Computed values

Compound  Symmetry  Case  Method  Remark  Energy of formation [eV/atom]
ordered Hf0.5Zr0.5Br4  P2, monoclinic  -  GGA-PBE  doubtful: it includes the strain energy of another functional's geometry  -1.5
MoW2O9  P-3m1, trigonal  -  GGA-PBE  -  -2.1
MnFePtNi5  Pmm2  -  BLYP  doubtful: it includes the strain energy of another functional's geometry  -0.1
Ba3WO6  Fm-3m  -  GGA-PBE  -  -2.6
BiGe2InTe5  P3m1, trigonal  -  optB86b-vdW  doubtful: it includes the strain energy of another functional's geometry  -0.2
PtGa4  Fmmm  -  LDA  doubtful: it relaxed to a cell whose proportions differ from the given one's by over 8%  -0.3
PtIrTi2Si4  Pm, monoclinic  -  GGA-PBE  doubtful: it includes the strain energy of another functional's geometry  -0.5
Hf2RuKO6  C2/m, monoclinic  -  MACE-MPA-0 (machine-learned potential)  -  -2.5
PbHfBa2O6  P4/mmm, tetragonal  -  LDA  -  -2.9
TiSiO4  F-43m, cubic  -  LDA  -  -3.1
In3PAsSb  Pm, monoclinic  -  GGA-PBE  -  -0.2
Nb2TaP3  Cm, monoclinic  Cm chemical order, 25% hetero-pairs  PET-OMat-S (machine-learned potential)  -  -1.0
TiPtSe4  P2/m  -  rVV10  -  -0.6
FeCo3  C2/m  -  PET-OMat-S (machine-learned potential)  -  0.0
HfNbO4  P21/m  -  GGA-PBE  -  -3.0
Sn2WFe  P21, monoclinic  -  GGA-PBEsol  doubtful: it includes the strain energy of another functional's geometry  0.3